Simulation summary

| Formula | Space group | Case | Theory | Surface energy γ [J/m^2] |
|---|---|---|---|---|
| ordered Hg0.5Zn0.5Se | I-42d | (100) surface plane | r2SCAN+rVV10 | 0.5 |
| Pb3Zr6C4 | P-6m2 | (0001) surface plane | r2SCAN meta-GGA | 0.4 |
| Cu2BiAsS4 | Pmn2_1 | (105) surface plane | r2SCAN+D4 | 0.4 |
| NiNb | R-3m | (0001) surface plane | r2SCAN meta-GGA | 2.3 |